{"formula": "Be atom dissolved interstitially in amorphous Ru80P20", "case": "relaxed from the largest voids, mean over sites", "xc": "RPBE on r2SCAN geometries", "remark": "not checked against measurements; a learned potential made the glass", "dissolution energy relative to bulk Be [eV]": -0.65, "E_sol(TS) of the lowest-barrier hop, ref. bulk Be [eV]": 0.42}
{"formula": "TaN", "sg": "#189", "case": "cadmium at the nitrogen position (Cd_N)", "xc": "r²SCAN", "remark": "not checked against measurements; may not be converged with the cell's size", "E_sol(Cd) vs. bulk Cd and N2 [eV]": 12.00}
{"formula": "IrO2", "sg": "#136", "case": "palladium at the oxygen position (Pd_O)", "xc": "RPBE on r2SCAN geometries", "remark": "not checked against measurements", "E_sol(Pd) vs. bulk Pd and O2 [eV]": 5.51}
{"formula": "TiSi2", "sg": "#63", "case": "aluminum interstitial (Al_i)", "xc": "RPBE on r2SCAN geometries", "remark": "not checked against measurements; it pushes an atom of Si off its site", "dissolution energy of Al, referenced to bulk Al [eV]": 4.01}
{"formula": "NbAl3", "sg": "#139", "case": "chlorine interstitial (Cl_i), most stable site, Cl taken from Cl2 gas", "xc": "r2SCAN+rVV10 on rescaled r2SCAN geometries", "remark": "not checked against measurements", "heat of solution without zero-point correction [eV]": 5.04, "energy of solution corrected for zero-point vibrations using r2SCAN frequencies [eV]": 5.08}
{"formula": "MoC", "sg": "P-6m2", "case": "Os on C's site", "xc": "optB86b-vdW on r2SCAN geometries", "remark": "not checked against measurements", "defect formation energy of dissolved Os, carbon chemical potential from diamond, Os from its bulk [eV]": 7.41}
{"formula": "Ir atom dissolved interstitially in amorphous GeO2", "case": "charge -1, Fermi level at mid-gap, mean over cells' lowest sites", "xc": "r2SCAN+rVV10 on r2SCAN geometries", "remark": "not checked against measurements; a learned potential made the glass", "dissolution energy relative to bulk Ir [eV]": 3.75, "dissolution energy with respect to a free Ir atom [eV]": -3.82}
{"formula": "MoP", "sg": "#187", "case": "yttrium at the molybdenum position (Y_Mo), rich limits set by the pure elements or spontaneous vacancies, ignoring other compounds", "xc": "r²SCAN", "remark": "not checked against measurements", "dissolution energy of Y from bulk Y (Mo-rich) [eV]": 0.45, "dissolution energy of Y from bulk Y (P-rich) [eV]": -0.96}
{"formula": "Ta4N5", "sg": "#87", "case": "magnesium interstitial (Mg_i)", "xc": "r²SCAN", "remark": "not checked against measurements", "dissolution energy of Mg, referenced to bulk Mg [eV]": -0.39}
{"formula": "WSi2", "sg": "#139", "case": "rhodium interstitial (Rh_i)", "xc": "PBEsol on r2SCAN geometries", "remark": "not checked against measurements; may not be converged with the cell's size", "dissolution energy of Rh, referenced to bulk Rh [eV]": 3.83}
{"formula": "NbB2", "sg": "#191", "case": "zinc at the niobium position (Zn_Nb)", "xc": "PBEsol on r2SCAN geometries", "remark": "not checked against measurements", "defect formation energy of dissolved Zn, chemical potentials fixed by bulk Zn and bulk Nb [eV]": 3.26}
{"formula": "TaB2", "sg": "P6/mmm", "case": "In on B's site", "xc": "optB86b-vdW on r2SCAN geometries", "remark": "not checked against measurements", "defect formation energy of dissolved In, chemical potentials fixed by bulk In and bulk B [eV]": 8.02}
{"formula": "Mo2C", "sg": "#60", "case": "germanium interstitial (Ge_i)", "xc": "PBEsol on r2SCAN geometries", "remark": "not checked against measurements", "dissolution energy of Ge, referenced to bulk Ge [eV]": 4.74}
{"formula": "WC", "sg": "#187", "case": "bound F–vacancy pair, with the vacancy on the W site,, F next to 2 W and 6 C, including the vacancy's formation, F taken from HF with release of H2, removed W referred to the pure element", "xc": "r2SCAN+rVV10 on rescaled r2SCAN geometries", "remark": "not checked against measurements", "heat of solution without zero-point correction [eV]": 8.20, "energy of solution corrected for zero-point vibrations using r2SCAN frequencies [eV]": 8.18}
{"formula": "Ta2AlC", "sg": "#194", "case": "scandium at the tantalum position (Sc_Ta)", "xc": "RPBE on r2SCAN geometries", "remark": "not checked against measurements", "defect formation energy of dissolved Sc, chemical potentials fixed by bulk Sc and bulk Ta [eV]": -0.40}
{"formula": "amorphous SiO2 containing one OH for every six silicon atoms (simulated as Si36O75H6)", "case": "one Cl2 molecule, at one cell's lowest site, centred 3.23 Å from the nearest atom of the undisturbed glass, closest contact Cl to H 2.95 Å", "xc": "rev-vdW-DF2 on r2SCAN+rVV10 geometries", "remark": "not checked against measurements; the glass is a bond-switching model", "energy of solution from the gas phase (negative if energetically favourable) [eV]": -0.56}
{"formula": "an extra Rh atom in amorphous Zr2Al2O7", "case": "charge -1, Fermi level at mid-gap, mean over cells' lowest sites", "xc": "DD-PBE0 on r2SCAN geometries", "remark": "not checked against measurements; a learned potential made the glass", "dissolution energy with respect to a free Rh atom [eV]": -0.74}
{"formula": "Pd2Si", "sg": "#189", "case": "zinc at the palladium position (Zn_Pd), the lowest of the inequivalent sites, rich limits set by the pure elements or spontaneous vacancies, ignoring other compounds", "xc": "RPBE on r2SCAN geometries", "remark": "not checked against measurements", "dissolution energy of Zn from bulk Zn (Pd-rich) [eV]": 0.73, "dissolution energy of Zn from bulk Zn (Si-rich) [eV]": -0.26}
{"formula": "Ni2Si", "sg": "#62", "case": "bound P–vacancy pair, with the vacancy on the Ni site,, the lowest of the inequivalent Ni sites, P next to 8 Ni, one Si atom moved from its own site to a site of Ni, including the vacancy's formation, P taken from PH3 with release of H2, removed Ni referred to the pure element", "xc": "r²SCAN", "remark": "not checked against measurements", "heat of solution without zero-point correction [eV]": 2.05, "heat of solution with zero-point correction [eV]": 1.88}
{"formula": "ZrSi2", "sg": "#63", "case": "ruthenium interstitial (Ru_i)", "xc": "r²SCAN", "remark": "not checked against measurements", "dissolution energy of Ru, referenced to bulk Ru [eV]": -1.02}
{"formula": "Ti3SiC2", "sg": "P63/mmc", "case": "Au on Ti's site, the lowest of the inequivalent sites", "xc": "optB86b-vdW on r2SCAN geometries", "remark": "not checked against measurements", "defect formation energy of dissolved Au, chemical potentials fixed by bulk Au and bulk Ti [eV]": 4.33}
{"formula": "W2C", "sg": "#162", "case": "fluorine interstitial (F_i), most stable site, F next to 8 C and 6 W, F taken from F2 gas", "xc": "r²SCAN", "remark": "not checked against measurements", "heat of solution without zero-point correction [eV]": -0.09, "heat of solution with zero-point correction [eV]": -0.09}
{"formula": "NbSi2", "sg": "#180", "case": "bound B–vacancy pair, with the vacancy on the Si site,, B next to 7 Si and 5 Nb, including the vacancy's formation, B taken from B2H6 with release of H2, removed Si referred to the pure element", "xc": "RPBE on rescaled r2SCAN geometries", "remark": "not checked against measurements", "heat of solution without zero-point correction [eV]": 1.74, "energy of solution corrected for zero-point vibrations using r2SCAN frequencies [eV]": 1.36}
{"formula": "Mo2N", "sg": "#141", "case": "sodium at the molybdenum position (Na_Mo)", "xc": "r²SCAN", "remark": "not checked against measurements; the host's order may not be its lowest; the perfect host can distort, which makes this less sure; the ideal crystal is unstable in this method; may not be converged with the cell's size", "defect formation energy of dissolved Na, chemical potentials fixed by bulk Na and bulk Mo [eV]": 0.17}
{"formula": "RhSi", "sg": "#62", "case": "tin at the rhodium position (Sn_Rh), rich limits set by the pure elements or spontaneous vacancies, ignoring other compounds", "xc": "optB86b-vdW on r2SCAN geometries", "remark": "not checked against measurements", "dissolution energy of Sn from bulk Sn (Rh-rich) [eV]": 3.26, "dissolution energy of Sn from bulk Sn (Si-rich) [eV]": 1.69}
{"formula": "ScAl", "sg": "#221", "case": "boron interstitial (B_i), most stable site, B next to 2 Al and 4 Sc, B taken from α-rhombohedral B", "xc": "RPBE on rescaled r2SCAN geometries", "remark": "not checked against measurements", "heat of solution without zero-point correction [eV]": 0.87}
{"formula": "Na atom dissolved interstitially in amorphous Ti35Al15N50", "case": "relaxed from the largest voids, mean over sites", "xc": "r²SCAN", "remark": "not checked against measurements; a learned potential made the glass; the glass settled further at some sites", "dissolution energy relative to bulk Na [eV]": 0.43}
{"formula": "MoN", "sg": "Pnma", "case": "Zn on N's site, rich limits set by the pure elements or spontaneous vacancies, ignoring other compounds", "xc": "RPBE on r2SCAN geometries", "remark": "not checked against measurements; the perfect host can distort, which makes this less sure", "dissolution energy of Zn from bulk Zn (Mo-rich) [eV]": 4.24, "dissolution energy of Zn from bulk Zn (N-rich) [eV]": 4.68}
{"formula": "one additional Ir atom in an H-free amorphous SiOC network with 9% C", "case": "charge +3, Fermi level at mid-gap, mean over cells' lowest sites", "xc": "HSE06 on r2SCAN geometries", "remark": "not checked against measurements; the glass is a bond-switching model", "dissolution energy with respect to a free Ir atom [eV]": 1.64}
{"formula": "HfN", "sg": "Fm-3m", "case": "Ge on N's site", "xc": "optB86b-vdW on r2SCAN geometries", "remark": "not checked against measurements", "E_sol(Ge) vs. bulk Ge and N2 [eV]": 6.34}
{"formula": "an extra Mo atom in amorphous ZrSiO4", "case": "charge +3, Fermi level at mid-gap, mean over cells' lowest sites", "xc": "HSE06 on r2SCAN geometries", "remark": "not checked against measurements; a learned potential made the glass", "dissolution energy with respect to a free Mo atom [eV]": -4.52}
{"formula": "an extra K atom in amorphous NbN", "case": "relaxed from the largest voids, mean over sites", "xc": "RPBE on r2SCAN geometries", "remark": "not checked against measurements; a learned potential made the glass; the glass settled further at some sites", "dissolution energy relative to bulk K [eV]": 2.68}